Q: What does hybrid DFT (HSE06) give for sodium copper oxide (NaCu$_{3}$O$_{2}$) (P$\bar{3}$m1)?
A: The density is 4.112 g/cm³, the mean distance to the nearest neighbour is 2.058 Å, the lattice constant a is 5.203 Å and the mean distance from the Na site to its 18 nearest neighbours is 3.298 Å.

Task: estimate the hybrid DFT (HSE06) result for Br1 H4 I1 Na6 (C2/m) (remark: without LO-TO splitting).
Answer: highest zone-center phonon frequency 774 cm-1